Formula	Case	Method	Remark	Initial-state Ga 1s core-level binding energy shift relative to the Ga average in the defect-free film [eV]	Initial-state chemical shift of the Ga 1s XPS binding energy from the same atom's defect-free value [eV]
amorphous Ga-Zn oxide (Ga:Zn = 5:1)	Ga atom (bonded to 4 O; 2.71 Å from the defect) at an O vacancy (charge +2; the missing O was bonded to 3 Ga; nearest metals Ga at 2.0 Å, Ga at 2.1 Å, Ga at 2.7 Å, Ga at 2.7 Å and Zn at 3.2 Å)	r2SCAN meta-GGA	not checked against measurements; a learned potential made the glass; without the cell's charged background, about 0.2 eV higher per unit of positive charge; with the core hole its sign may differ	-0.29	0.09
a-Ga2O3	Ga atom (bonded to 5 O; 3.48 Å from the defect) at an O vacancy (charge +2; the missing O was bonded to 3 Ga; nearest metals Ga at 1.9 Å, Ga at 2.1 Å, Ga at 2.4 Å, Ga at 3.5 Å and Ga at 3.5 Å)	r2SCAN meta-GGA	not checked against measurements; a learned potential made the glass; without the cell's charged background, about 0.2 eV higher per unit of positive charge; with the core hole its sign may differ	-0.13	0.26
amorphous In-Ga oxide (In:Ga = 1:2)	Ga atom (bonded to 5 O; 2.41 Å from the defect) at an O vacancy (charge +2; the missing O was bonded to 2 In and 2 Ga; nearest metals In at 2.0 Å, Ga at 2.3 Å, Ga at 2.4 Å, In at 2.5 Å and In at 3.5 Å)	r2SCAN meta-GGA	not checked against measurements; a learned potential made the glass; without the cell's charged background, about 0.2 eV higher per unit of positive charge; with the core hole its sign may differ	-0.14	0.18
non-crystalline Ga-Zn oxide of metal composition Ga:Zn = 2:1	Ga atom (bonded to 4 O; 3.26 Å from the defect) at an O vacancy (charge +2; the missing O was bonded to 3 Ga; nearest metals Ga at 2.7 Å, Ga at 2.7 Å, Ga at 3.3 Å, Zn at 3.3 Å and Ga at 3.3 Å)	r2SCAN meta-GGA	not checked against measurements; a learned potential made the glass; without the cell's charged background, about 0.2 eV higher per unit of positive charge; with the core hole its sign may differ	-0.10	-0.14
non-crystalline In-Ga oxide of metal composition In:Ga = 1:5	Ga atom (with a share of the trapped electrons; neighbours O at 1.79, 1.91 and 2.03 Å; nearest metal Ga at 2.43 Å; 1.8 Å from the defect) at an O vacancy (charge 0; the missing O was bonded to 1 In and 2 Ga; nearest metals Ga at 1.3 Å, Ga at 1.8 Å, In at 2.4 Å, Ga at 3.3 Å and Ga at 3.6 Å)	r2SCAN meta-GGA	not checked against measurements; a learned potential made the glass; with the core hole its sign may differ	-0.58	-0.13
amorphous In-Ga-Zn oxide (In:Ga:Zn = 2:3:1)	Ga atom (bonded to 5 O; 3.81 Å from the defect) at an O vacancy holding two H (charge 0; as two H on metals; the missing O was bonded to 1 In and 2 Ga; nearest metals Ga at 1.8 Å, In at 2.2 Å, Ga at 2.4 Å, Ga at 3.4 Å and Ga at 3.8 Å)	r2SCAN meta-GGA	not checked against measurements; a learned potential made the glass; with the core hole its sign may differ	-0.38	0.02
non-crystalline Ga-Zn oxide of metal composition Ga:Zn = 1:1	Ga atom (bonded to 4 O; 3.30 Å from the defect) at an O vacancy holding two H (charge 0; as two H on metals; the missing O was bonded to 2 Ga and 1 Zn; nearest metals Ga at 1.8 Å, Ga at 2.1 Å, Zn at 2.1 Å, Ga at 3.5 Å and Zn at 3.7 Å)	r2SCAN meta-GGA	not checked against measurements; a learned potential made the glass; with the core hole its sign may differ	0.56	0.04